1. 2H-AlN, Si at the Al position paired with the N vacancy, charge -1, spin 1/2, about Cs symmetry, nucleus: N with 4 Al at 1.88 to 2.00 Å, 2.0 Å from the atom with the most spin, mean of 2 alike: PBEsol on HSE06 geometries isotropic ¹⁴N hyperfine coupling a 17.8 MHz, axial ¹⁴N hyperfine coupling b (A∥ = a + 2b) 1.31 MHz, quadrupole coupling eQVzz/h of ¹⁴N 0.51 MHz, net spin on the atom (in its Voronoi cell) 0.034 electrons